compound & symmetry & case & functional & remark & result & measured \\
\hline
NiCuIn & P3m1 & at 15 GPa & RPBE & - & density of states within about 0.4 eV of the Fermi energy 0.459 states/eV per atom & - \\
Al8C3Ge3 & C2/m & on the lattice of Al8C3Si3 & GGA-PBE & - & density of states within about 0.4 eV of the Fermi energy 0.214 states/eV per atom & - \\
Hf5Nb3N8 & P2/m & -1% uniaxial strain along [100] & revPBE & - & density of states within about 0.4 eV of the Fermi energy 0.318 states/eV per atom & - \\
TaNb2CuAl7 & Cm & - & GGA-PBEsol & doubtful: the average over energy may be far from the value at the Fermi level itself, and can even change the other way & density of states within about 0.4 eV of the Fermi energy 0.402 states/eV per atom & - \\
Re4Te7S & Cm & - & rev-vdW-DF2 & - & density of states within about 0.4 eV of the Fermi energy 0.343 states/eV per atom & - \\
LaYRh6Sn4 & P6/mmm & - & vdW-DF2 & doubtful & density of states within about 0.4 eV of the Fermi energy 0.462 states/eV per atom & - \\
CoAg2Al & P3m1 & no spin & LDA & - & density of states within about 0.4 eV of the Fermi energy 0.775 states/eV per atom & - \\
Pt7Si4 & Imm2 & - & GGA-PBEsol & - & density of states within about 0.4 eV of the Fermi energy 0.322 states/eV per atom & - \\
NiTi & I4/mmm & - & PW91 & - & density of states within about 0.4 eV of the Fermi energy 1.155 states/eV per atom; spin polarization near the Fermi level -2.13 %; highest spin magnetic moment among all atomic sites 0.427 Bohr magnetons & - \\
Ti2TaNbSi8 & Cm & +1% uniaxial strain along [001], other dimensions held & optB88-vdW & - & density of states within about 0.4 eV of the Fermi energy 0.402 states/eV per atom & - \\
VSi5C6 & P-4m2 & +1.5% uniaxial strain along [001] & GGA-PBEsol & - & density of states within about 0.4 eV of the Fermi energy 0.211 states/eV per atom; strain energy per atom 1.914 meV/atom; longitudinal stress in uniaxial tension (+) or compression (−) 4.216 GPa & - \\
FeNiBi2 & Cmmm & +2.4% uniaxial strain along [100], other dimensions held & GGA-PBEsol & - & density of states within about 0.4 eV of the Fermi energy 0.872 states/eV per atom; spin polarization near the Fermi level -32.74 %; highest spin magnetic moment among all atomic sites 2.445 Bohr magnetons; strain energy per atom 4.646 meV/atom; longitudinal stress in uniaxial tension (+) or compression (−) 3.171 GPa & - \\
LiAg2Sn & P4/mmm & - & GGA-PBEsol & - & density of states within about 0.4 eV of the Fermi energy 0.306 states/eV per atom; ΔE vs. Fm-3m order 38.22 meV/atom & - \\
LuCo4B & P6/mmm & on the lattice of YCo4B & GGA-PBEsol & - & density of states within about 0.4 eV of the Fermi energy 1.142 states/eV per atom; spin polarization near the Fermi level -54.51 %; highest spin magnetic moment among all atomic sites 1.597 Bohr magnetons & - \\
iodine (I) & - & nanosheet & GGA-PBE & - & density of states within about 0.4 eV of the Fermi energy 0.525 states/eV per atom & - \\
Sc3B5As8 & Pm & - & GGA-PBEsol & - & density of states within about 0.4 eV of the Fermi energy 0.273 states/eV per atom & - \\
SnGa4Te7 & P-3m1 & on the lattice of GeGa4Te7 & LDA & - & density of states within about 0.4 eV of the Fermi energy 0.434 states/eV per atom & - \\
nickel oxide (NiO) & P4/nmm & - & r2SCAN+SOC & - & density of states within about 0.4 eV of the Fermi energy 0.696 states/eV per atom & - \\
Sr3FeMoO7 & I4mm & - & GGA-PBE & doubtful & density of states within about 0.4 eV of the Fermi energy 0.334 states/eV per atom; spin polarization near the Fermi level -37.08 %; highest spin magnetic moment among all atomic sites 3.326 Bohr magnetons & - \\
iron telluride (FeTe) & Cmcm & on the lattice of VTe & GGA-PBEsol & - & density of states within about 0.4 eV of the Fermi energy 1.512 states/eV per atom; highest spin magnetic moment among all atomic sites 2.603 Bohr magnetons & unstrained FeTe (P4/nmm): ordered moment 2 μB (for Fe) \\
Ti2PtNiSi2 & Pmn21 & +1.5% biaxial strain in the (010) plane, other dimensions held & rev-vdW-DF2 & - & density of states within about 0.4 eV of the Fermi energy 0.515 states/eV per atom & - \\
Ge3Si8C & Cm & -3% uniaxial strain along [100] & r²SCAN & - & density of states within about 0.4 eV of the Fermi energy 0.063 states/eV per atom; strain energy per atom 5.015 meV/atom; longitudinal stress in uniaxial tension (+) or compression (−) -2.605 GPa & - \\
ordered Ta0.5Nb0.5N & P3m1 & - & GGA-PBE & - & density of states within about 0.4 eV of the Fermi energy 0.195 states/eV per atom & - \\
Li2Mn3GaO8 & R-3m & at 16 GPa & LDA+U & - & density of states within about 0.4 eV of the Fermi energy 0.232 states/eV per atom; spin polarization near the Fermi level 98.01 %; highest spin magnetic moment among all atomic sites 3.279 Bohr magnetons & - \\
HfZr6TiN8 & P2/m & +3% uniaxial strain along [010] & GGA-PBE & - & density of states within about 0.4 eV of the Fermi energy 0.347 states/eV per atom & - \\
Ta3TiSi8 & C222 & +1.2% uniaxial strain along [010] & r²SCAN & - & density of states within about 0.4 eV of the Fermi energy 0.285 states/eV per atom; strain energy per atom 1.834 meV/atom; longitudinal stress in uniaxial tension (+) or compression (−) 3.536 GPa & - \\
VNbO4 & Pc & +0.8% biaxial strain in the (001) plane & r²SCAN & - & density of states within about 0.4 eV of the Fermi energy 0.236 states/eV per atom; spin polarization near the Fermi level 90.66 %; highest spin magnetic moment among all atomic sites 1.729 Bohr magnetons & - \\
HfTaFe4 & P63mc & +1.5% biaxial strain in the (0001) plane, other dimensions held & GGA-PBE & - & density of states within about 0.4 eV of the Fermi energy 1.072 states/eV per atom; spin polarization near the Fermi level -9.45 %; highest spin magnetic moment among all atomic sites 1.858 Bohr magnetons; mean in-plane stress σ∥ (positive = tensile) 5.065 GPa & - \\
CoAl5 & R-3c & on the lattice of MoAl5 & r²SCAN & - & density of states within about 0.4 eV of the Fermi energy 0.621 states/eV per atom & - \\
Sc3Co2Ge3 & Cmcm & -2% biaxial strain in the (001) plane & optB86b-vdW & - & density of states within about 0.4 eV of the Fermi energy 0.657 states/eV per atom & - \\
Sr2FeO3Cl & P4/nmm & spins alternating (100) planes & GGA-PBEsol & doubtful & density of states within about 0.4 eV of the Fermi energy 0.277 states/eV per atom & - \\
TaNbCo4 & P-6m2 & spins alternating (11-20) planes & GGA-PBEsol & - & density of states within about 0.4 eV of the Fermi energy 1.440 states/eV per atom; spin polarization near the Fermi level -3.47 %; E − E(FM start) 0.00 meV per Co atom & - \\